{"compound": "aluminum niobium oxide AlNbO₄", "space_group": "Cmmm, #65", "system": "+2% uniaxial strain along [001]", "method": "DFT (r2SCAN)", "calculated smallest direct gap [eV]": 1.737}
{"compound": "Ge2SSe", "system": "sheet, +1.2% biaxial strain in its plane", "method": "HSE06@PBE", "calculated smallest direct gap [eV]": 1.919}
{"compound": "Pb6S5Se", "space_group": "P-3m1", "method": "HSEsol", "calculated smallest direct gap [eV]": 0.658}
{"compound": "RbCuH2O2", "space_group": "C2", "system": "on the lattice of KCuH2O2", "method": "hybrid DFT (HSE06)", "calculated smallest direct gap [eV]": 4.619}